Simulation summary

We ran PBEsol ΔSCF on r2SCAN+rVV10 geometries on a surface As atom (bonded to 3 Ga, and to Zr of the adsorbate; 0.1 Å below the adsorbate-free surface's top heavy atom) beside intact adsorbed ZrCp(NMe2)3 on clean (110) surface of GaAs (surface coverage 0.74 nm⁻²) (remark: its lab check passed, but had no case like this) and found that its As 3d5/2 core-level shift with respect to the substrate line is -0.33 eV.